Computed values

According to r2SCAN, Sn5SSe3Te [R3m] (+1.5% uniaxial strain along [0001], other dimensions held) (remark: doubtful: a control may not isolate what it is meant to, or may not be quite as described) has a mean nearest-neighbour (NN) spacing of 2.885 Å, a shortest Se–X distance (X in the first shell) of 2.868 Å and a longest Se–neighbour distance in the first coordination sphere of 3.256 Å.

At the r2SCAN level, Ge2Si [I41/amd] (+2% biaxial strain in the (110) plane, other dimensions held) shows a mean nearest-neighbour (NN) spacing of 2.436 Å, a shortest Si–X distance (X in the first shell) of 2.436 Å and a longest Si–neighbour distance in the first coordination sphere of 2.436 Å.

According to PBEsol, ordered YTe$_{0.5}$Se$_{0.5}$ [P4mm, #99] (at the lattice parameters of In$_2$TeSe) has a mean nearest-neighbour (NN) spacing of 2.950 Å and an average Y-site bond length (6 nearest neighbors) of 3.035 Å.

According to HSE06, AgSrAsO$_4$ [Cmcm, #63] (at the lattice parameters of CaAgAsO$_4$) has a mean nearest-neighbour (NN) spacing of 1.861 Å and an average Sr-site bond length (6 nearest neighbors) of 2.415 Å.